Crystal & Symmetry & System & Functional & Remark & Result \\
\hline
Sn-doped m-HfO$_{2}$ (P21/c), 18.8 cat% Sn & - & 0 GPa, Hf$_{26}$Sn$_{6}$O$_{64}$ quasirandom supercell, single configuration & r2SCAN+rVV10 & - & mean Bader charge of Sn 2.61 e; mean Bader charge of Hf 2.73 e; mean Bader charge of O -1.35 e \\
the product complex of the gas-phase ligand exchange B(CH3)3 + AlCl3 → BCl(CH3)2 + Al(CH3)Cl2 & - & singlet & ωB97X-D3(BJ) & - & Al-C distance (bond that the reaction forms) 1.94 Å; Al-C Mayer bond order (bond that the reaction forms) 1.11 \\
the reaction hfac* + N2H4* → Hhfac* + NH2NH* on Rh(211) & - & Hhfac: hexafluoroacetylacetone (enol), hfac: hexafluoroacetylacetonate & harmonic transition-state theory on rev-vdW-DF2 & this method missed its lab check on barriers & log10 of the backward rate constant in s⁻¹ (300 °C, per site at unit coverages) 8.5 \\
interstitial H near the interface of nitrided SiO2 on 4H-SiC(11-20) & - & amorphous SiO$_{2}$ layer, 3.8 Å away from interface 2, bonded to 1 nitrogen when the charge is +1 and to 1 silicon when it is -1 & HISS & one site in one model; its depth differs with its charge; the same calculation in HSE06 missed its lab check & effective correlation energy U (charge 0) -2.48 eV \\
NH/TiN(111) (1 ML, adsorbed at the next-layer N sites) & - & H2 adsorbed, 0.93 nm² periodic slab model & optB88-vdW//r2SCAN+rVV10 & not checked against measurements & molecular adsorption energy (negative if bound) -0.07 eV \\
subsurface F_i in TiSi$_{2}$(111) (C54 phase, Si termination) & - & axes a < b < c, 1.5 F atoms/nm², most stable site 2.15 to 4.3 Å deep & BEEF-vdW on rescaled rev-vdW-DF2 geometries & the same calculation in rev-vdW-DF2 missed its lab check on pure metals; the clean surface is partly reconstructed; a host atom moved far off its site & absorption energy (F taken from gaseous HF minus ½ H2, negative if exothermic) 2.06 eV; energy relative to F on the surface 3.25 eV \\
bare Co(0001) & - & ordered monolayer of the thiol C4H10S (R-SH → RS* + ½ H2, R = butyl), 4.76 molecules per nm², 1 per cell & BEEF-vdW on rev-vdW-DF2 geometries & not checked against measurements; uncertain by about 0.2 μB & change in the ferromagnetic slab's spin moment on coating -0.5 μB per molecule \\
an O vacancy with added H near the interface of amorphous Al2O3 on amorphous InGaZn4O7 & - & 0.2 Å into the amorphous InGaZn4O7 from interface 2 & HSE06 & one site in one model; one charge is only metastable; the passivant doesn't stay bonded at the defect; includes a wider rearrangement of the stack; this method missed its lab check & transition level above valence band of amorphous InGaZn4O7 (+3/+1) 2.48 eV \\
amorphous InGaZnO$_{4}$ quenched at 3 K/ps & - & O atom (bonded to 3 Ga at 1.86 to 1.88 Å), defect-free, melt-quenched sample 3 & LAK on r2SCAN geometries & such values missed their lab check; a learned potential made the glass & quadrupole coupling C_Q of ¹⁷O 5.95 MHz \\
ordered In$_{0.125}$Al$_{0.875}$N & Cm & point defect La$_{In}$, ordered alloy & HSE06 & - & highest stable charge 1 e; lowest stable charge 0.00 e \\
H/Si(111) at a coverage of one H on each first-layer Si & - & reaction Si-H* + AlCl3 → Si-AlCl2* + HCl (ligand exchange on a hydrogen-ended surface), computational cell spanning 1.15 nm^2 & RPBE//r2SCAN+rVV10 & not checked against measurements & adsorption energy before reaction (negative if bound) 0.02 eV; reaction energy (from the separated reactants to the separated products) 1.17 eV; reaction energy (from the separated reactants to the adsorbed products, before desorption) 1.14 eV; desorption energy of the gaseous product 0.03 eV \\
alpha-Al2O3 & R-3c & interstitial Rh, net spin 1 μB at charge 0 and 0 μB at charge -1 & HISS & one vibration describes it poorly; other motions may carry the capture; such barriers missed their lab check, and real ones can be far lower & Marcus capture barrier (electron capture at charge 0) 0.04 eV \\